Crystal	Symmetry	Method	Average volume per atom [Å^3/atom]
BaMoOF4	No. 57	r2SCAN+U	14.9